Calculated properties

Calculations on the reaction BH* → B* + H* (decomposition of an adsorbed fragment; the group's H moves to a surface Ge atom that is bonded to its site) bridging neighbouring atoms of two dimers in one row (Ge and Ge) on otherwise clean Ge(001)-2×1 (2.56 nm² cell) with rev-vdW-DF2//r2SCAN+rVV10 (remark: r2SCAN+rVV10 missed its lab check on barriers; a higher saddle may lie on the way; other bonds change too; the surface rearranged as it relaxed) yield an energy barrier of 1.86 eV and a reverse barrier height E$_b$,rev of 0.94 eV.
Calculations on the etch step (*Si)2(*SiH)GeH + H2O(g) → (*Si)(*SiH)GeH(OH) + *SiH (H2O breaking the Ge-Si back bond) on Si0.5Ge0.5(100)-(2×1), with one H on each dimer atom (at a site where one Ge atom starts bonded to H at 1.54, Si at 2.40, Si at 2.41, Si at 2.44 Å, 1.22 nm² cell) with ωB97M-V//r2SCAN+rVV10 with a CCSD(T) cluster correction (remark: r2SCAN+rVV10 missed its lab check on barriers; one random arrangement of the alloy) yield a forward activation barrier starting from the adsorbed reactant of 2.12 eV, an E$_{TS}$ − E$_{separated}$ reactants of 1.88 eV, a transition-state energy relative to the final state, E$_{TS}$ − E$_{FS}$ of 1.14 eV and an overall barrier height, max(E$_j$ − E$_i$) for state j after state i of 2.12 eV.
Calculations on the etch step (*O)SiF3 + H2O(g) → *OH + SiF3(OH)(g) (H2O breaking the last Si-O back bond; once the site has reacted with 2 HF) on α-cristobalite SiO2(101) with 4.9 single silanols per nm² (1.63 nm² cell) with r2SCAN+rVV10 (remark: this method missed its lab check on barriers) yield a forward activation barrier starting from the adsorbed reactant of 1.34 eV, an E$_{TS}$ − E$_{separated}$ reactants of 0.64 eV and a transition-state energy relative to the adsorbed products of 0.97 eV.
With r2SCAN+rVV10, we obtain for the reaction N-H* + SiMe3(NMe2) → N-SiMe3* + HNMe2 (SiMe3(NMe2) = (dimethylamino)trimethylsilane) on a-Si$_3$N$_4$ with 4.3 F/nm² and 4.3 NH/nm² (supercell area of 1.16 nm²) (remark: this method missed its lab check on barriers; its edge-sharing tetrahedra may be unusually reactive; one patch of a glass that a learned potential made; the slab has a lower form) an E$_{TS}$ − E$_{IS}$, with the adsorbed state as initial state (IS) of 1.15 eV and an energy of the transition state with respect to the separated reactants of 0.39 eV.
Calculations on the reaction H* + H* → H2(g) (recombinative desorption) at neighbouring atoms of two dimers in one row (Si-H and Si-H) on otherwise clean Si(001)-2×1, strained by −1.5% in its plane (2.29 nm² cell) with HSE06-D3(BJ)//r2SCAN+rVV10 (remark: r2SCAN+rVV10 missed its lab check on barriers; a state with two lone dangling bonds may have a lower, spin-polarized form) yield an energy barrier of 2.05 eV and an energy barrier of the reverse surface reaction, from adsorbed products of 0.36 eV.
Calculations on the reaction Ru(cymene)(chd) → C16H21Ru* + H* (by C-H scission; Ru(cymene)(chd) = (1,3-cyclohexadiene)(p-cymene)ruthenium) on model native oxide of Cu: Cu$_2$O(100), bridging OH coverage 5.6 per nm² (supercell area of 1.43 nm²) with HSE06-D3(BJ)//r2SCAN+rVV10 (remark: r2SCAN+rVV10 missed its lab check on barriers; a lower path may exist; crowded by its periodic images) yield an E$_{TS}$ − E$_{IS}$, with the adsorbed state as initial state (IS) of 1.73 eV.
Calculations on the reaction RuO4 → RuO3* + O* on bare Cu(111) (0.88 nm² cell) with rev-vdW-DF2//r2SCAN+rVV10 (remark: r2SCAN+rVV10 missed its lab check on barriers; a higher saddle may lie on the way) yield an E$_{TS}$ − E$_{IS}$, with the adsorbed state as initial state (IS) of 0.79 eV and an energy of the transition state with respect to the separated reactants of -1.79 eV.
With ωB97M-V//r2SCAN+rVV10 with a CCSD(T) cluster correction, we obtain for the reaction C2H2(g) → C2H2* (addition to dangling bonds; one C atom bonds to the bare site) at a bare Si atom on otherwise H-saturated 4H-SiC(0001) (neighbouring Si atom carrying H, lateral cell area 0.98 nm²) (remark: r2SCAN+rVV10 missed its lab check on barriers) a surface reaction barrier from the adsorbed reactant, E$_{act}$ of 0.15 eV, an E$_{TS}$ − E(separated reactants) of -0.03 eV, a reverse barrier height E$_b$,rev of 1.16 eV and an overall kinetic barrier (largest cumulative energy climb between any state and a later one) of 0.15 eV.
Calculations on the reaction O-H* + SiMe3(NMe2) → O-SiMe3* + HNMe2 (first ligand exchange) on hydroxylated α-Al2O3(0001), with 5.1 terminal OH and 5.1 bridging OH per nm² (1.37 nm² cell) with r2SCAN+rVV10 (remark: this method missed its lab check on barriers) yield a surface reaction barrier from the adsorbed reactant, E$_{act}$ of 0.76 eV, an E$_{TS}$ − E(separated reactants) of 0.06 eV and an energy barrier of the reverse surface reaction, from adsorbed products of 1.39 eV.
Calculations on the reaction [C2H3O2]* + MoCl5 → Cl* + [C2H3O2]MoCl4* at a full inhibitor layer of acetic acid (bound by AcOH → C2H3O2* + ½ H2; 7.2 per nm²) on bare Pt(111) (1.67 nm² cell) with optB88-vdW//r2SCAN+rVV10 (remark: not checked against measurements; an unconfirmed saddle; the adsorbed precursor is ionized, so this holds only at about one per cell) yield an E$_{TS}$ − E$_{IS}$, with the adsorbed state as initial state (IS) of 2.67 eV.